DFT results

Cs6K4AgAuBi4 in C2/m; r2SCAN meta-GGA; mean nearest-neighbour (NN) distance of gold for a coordination number of 2 2.766 Å; mean nearest-neighbour (NN) distance of silver for a coordination number of 2 2.770 Å
K4Ag3AuC8 in Fmmm; HSE06 hybrid DFT; mean nearest-neighbour (NN) distance of gold for a coordination number of 2 1.966 Å